Simulation summary

N5Ti2V2Zr (space group I4/mmm, tetragonal) was studied in TM, where its electronic density of states near the Fermi level (within about 0.2 eV) equals 0.566 states/eV per atom.
The (110) surface of Ru2Al3 (space group I4/mmm) (8.7 Å film) was studied in DFT (PBEsol), where its electronic density of states near the Fermi level (within about 0.2 eV) equals 0.562 states/eV per atom.
Within HSE06 hybrid DFT, a (100) slab of Ga2InLaPt (space group P4/nmm, tetragonal) (6.6 Å film) is found to have an electronic density of states near the Fermi level (within about 0.2 eV) of 0.430 states/eV per atom.
The (001) surface of Ca4Mg (space group P-421c) (7.7 Å film) was studied in HSE06 hybrid DFT, where its electronic density of states near the Fermi level (within about 0.2 eV) equals 0.800 states/eV per atom.
A (11-20) slab of ordered Hf0.75Ti0.25P (space group P3m1, trigonal) (7.2 Å film) was studied in rev-vdW-DF2, where its electronic density of states near the Fermi level (within about 0.2 eV) equals 0.598 states/eV per atom.
Within BEEF-vdW, a (100) slab of CoGeV (space group Pnma, orthorhombic) (11.9 Å film) is found to have an electronic density of states near the Fermi level (within about 0.2 eV) of 0.720 states/eV per atom.
Within DFT-LDA, the (110) surface of Pt4NiAg (space group P4/mmm) (5.8 Å film) is found to have an electronic density of states near the Fermi level (within about 0.2 eV) of 1.612 states/eV per atom, a spin polarisation near the Fermi level of -21.33 % and a largest atomic spin magnetic moment of 0.630 μ_B.
The (010) surface of SnSeTe (space group Pnma) (4.0 Å film) was studied in DFT (PBEsol) (remark: doubtful), where its electronic density of states near the Fermi level (within about 0.2 eV) equals 0.843 states/eV per atom.
A (100) slab of AlSi2Zr2 (space group Immm, orthorhombic) (5.8 Å film) was studied in r2SCAN+SOC, where its electronic density of states near the Fermi level (within about 0.2 eV) equals 0.697 states/eV per atom.
Within r2SCAN+D3(BJ)+SOC, a (101) slab of Ca3La4 (space group I4/mmm, tetragonal) (3.7 Å film) (remark: doubtful: the cells may differ in a second way, such as a distortion that only some of them made, so their differences needn't come from the stated change) is found to have an electronic density of states near the Fermi level (within about 0.2 eV) of 1.415 states/eV per atom.
The (110) surface of Sc2GaTe (space group Cmcm) (8.0 Å film) was studied in r2SCAN meta-GGA, where its electronic density of states near the Fermi level (within about 0.2 eV) equals 0.876 states/eV per atom.
The (10-10) surface of Sr2Pt3Zn6 (space group P-62m) (13.3 Å film) was studied in r2SCAN+SOC, where its electronic density of states near the Fermi level (within about 0.2 eV) equals 0.403 states/eV per atom.
Within HSE06 hybrid DFT, a (100) thin film of Ag3BaIn (about 8 Å thick) is found to have an electronic density of states near the Fermi level (within about 0.2 eV) of 0.540 states/eV per atom.
A (100) slab of AlRh3 (space group I4/mmm, tetragonal) (5.7 Å film) was studied in DFT (PBEsol), where its electronic density of states near the Fermi level (within about 0.2 eV) equals 1.184 states/eV per atom.
Within r2SCAN meta-GGA, AgPd8 (space group I4/mmm, tetragonal) is found to have an electronic density of states near the Fermi level (within about 0.2 eV) of 1.643 states/eV per atom.
Within HSE06 hybrid DFT, Pd2AuCuSn4 (space group P-3m1) (remark: doubtful) is found to have an electronic density of states near the Fermi level (within about 0.2 eV) of 0.315 states/eV per atom.
The (11-20) surface of Sc2Pd3Sn2 (space group R3m) (4.5 Å film) was studied in HISS, where its electronic density of states near the Fermi level (within about 0.2 eV) equals 0.355 states/eV per atom.
Au2SbSn (space group R-3m, rhombohedral) was studied in DFT-LDA, where its electronic density of states near the Fermi level (within about 0.2 eV) equals 0.470 states/eV per atom and its Fermi-surface average of vF equals 10.01 10⁵ m/s.
Within r2SCAN+SOC, Ca2MgSr2 (space group I4/mmm, tetragonal) is found to have an electronic density of states near the Fermi level (within about 0.2 eV) of 1.068 states/eV per atom.
Within r2SCAN meta-GGA, Ga2Mn3Zn2 (space group C2/m, monoclinic) is found to have an electronic density of states near the Fermi level (within about 0.2 eV) of 0.500 states/eV per atom, a spin polarisation near the Fermi level of -43.38 % and a largest atomic spin magnetic moment of 3.305 μ_B.
Within vdW-DF2, a (110) slab of AuCuInTi (space group F-43m, cubic) (9.0 Å film) is found to have an electronic density of states near the Fermi level (within about 0.2 eV) of 0.650 states/eV per atom.
Within r2SCAN meta-GGA, a (100) slab of AlFe2Pd8 (space group C2/m, monoclinic) (6.6 Å film) is found to have an electronic density of states near the Fermi level (within about 0.2 eV) of 0.575 states/eV per atom, a spin polarisation near the Fermi level of -36.20 % and a largest atomic spin magnetic moment of 3.583 μ_B.
Within r2SCAN meta-GGA, a (101) slab of Sc4Zn (space group I4/mmm, tetragonal) (9.6 Å film) is found to have an electronic density of states near the Fermi level (within about 0.2 eV) of 1.382 states/eV per atom.
The (110) surface of TiNi2Ga (space group P4/mmm) (6.4 Å film) was studied in optPBE-vdW (remark: doubtful), where its electronic density of states near the Fermi level (within about 0.2 eV) equals 0.891 states/eV per atom.
Within DFT (PBEsol), a (110) slab of Cs2F6Hg (space group Fm-3m, cubic) (12.8 Å film) (remark: doubtful: the cells may be in different spin or electronic states, so their differences needn't come from the stated change) is found to have an electronic density of states near the Fermi level (within about 0.2 eV) of 1.113 states/eV per atom.
A (11-20) slab of Al2Ga2LaY (space group P-3m1, trigonal) (4.3 Å film) was studied in HSE06 hybrid DFT, where its electronic density of states near the Fermi level (within about 0.2 eV) equals 0.330 states/eV per atom.
Within HSE06 hybrid DFT, a (001) thin film of La2OSn (about 9 Å thick (on the ordered crystal's own axes)) is found to have an electronic density of states near the Fermi level (within about 0.2 eV) of 0.168 states/eV per atom.
Within HSE06 hybrid DFT, the (11-20) surface of Ta4SnC2As (space group P-6m2) (4.9 Å film) is found to have an electronic density of states near the Fermi level (within about 0.2 eV) of 0.401 states/eV per atom.
Within DFT-LDA, VNiGa2 (space group P4/mmm) is found to have an electronic density of states near the Fermi level (within about 0.2 eV) of 0.533 states/eV per atom and a Fermi-surface average of vF of 3.444 10⁵ m/s.
Within r2SCAN meta-GGA, GeIrZn2 (space group P6_3/mmc, hexagonal) is found to have an electronic density of states near the Fermi level (within about 0.2 eV) of 0.183 states/eV per atom.
Within TM, a (100) slab of Ag2AuIn (space group I4/mmm, tetragonal) (6.1 Å film) is found to have an electronic density of states near the Fermi level (within about 0.2 eV) of 0.343 states/eV per atom.
The (100) surface of MoSi2-type Au2Al (space group I4/mmm) (10.0 Å film) was studied in MVS, where its electronic density of states near the Fermi level (within about 0.2 eV) equals 0.310 states/eV per atom.